Calculated properties

PtAl [P213], freestanding 1.22-nm-thick (100)-oriented thin film, 10 atomic layers, both faces Al/Pt-terminated and cut 0.92 Å above the next Al/Pt layer, with 4.2 O atoms/nm² adsorbed in an ordered layer on the top face by PBEsol on rescaled r²SCAN geometries => electronic density of states D(E_F) per atom of the conducting material 0.229 states/(eV atom)
short-circuited metal-insulator-metal stack (metal: Pt(111), insulator: wurtzite Al0.67Sc0.33N(0001)), 8 cation planes thick, ordered alloy with zigzag chains of the rarer cation, fcc Pt strained to fit the film, abrupt single-domain model, polarized from bottom to top, with one added N atom in the layer of cation plane 6 from the bottom, one per 55 Å², neutral cell, planes counted from the interface that the polarization points away from by r²SCAN+rVV10 (remark: not checked against measurements) => change in band position relative to the Fermi level in cation plane 7 on introducing the defect 0.02 eV, change in band position relative to the Fermi level in cation plane 8 on introducing the defect 0.02 eV
amorphous phase of In-Ga-Zn-O with 5:1:3 cation stoichiometry, O atom (bonded to 4 In; 3.62 Å from the defect) at an O vacancy holding one H (charge +1; as H on metal; the missing O was bonded to 2 In and 2 Zn; nearest metals In at 1.9 Å, Zn at 2.0 Å, Zn at 2.4 Å, In at 2.6 Å and Ga at 3.5 Å) by HSE06 on r²SCAN geometries (remark: such values missed their lab check; a learned potential made the glass) => electric quadrupole coupling constant C_Q of the O-17 nucleus 3.77 MHz
zirconium disilicide [Cmcm], vacancy-mediated migration of vanadium, on Zr's site, paired with a vacancy of Zr, axes c < a < b, rich limits set by the pure elements or spontaneous vacancies, ignoring other compounds by r²SCAN (remark: this method missed its lab check; an upper bound; diffusion in real samples may be far faster) => Zr-rich activation energy for diffusion via equilibrium vacancies 7.34 eV, Si-rich activation energy for diffusion via equilibrium vacancies 5.76 eV